Calculated properties

Q: What does r2SCAN on HSE06 geometries give for the point defect Cr$_{\mathrm{In}}$ in bixbyite In$_{2}$O$_{3}$ (charge +1, spin 1, on the In site with 6 O at a mean 2.19 Å, about C2 symmetry, nucleus: In with 6 O at 2.16 to 2.30 Å, 3.35 Å from the atom with the most spin, mean of 2 alike) (remark: the isotropic part lacks core polarization)?
A: The isotropic hyperfine coupling constant a$_{iso}$ for ¹¹⁵In is 51.5 MHz and the axial component of the ¹¹⁵In hyperfine tensor, (A∥ − a$_{iso}$)/2 is 1.23 MHz.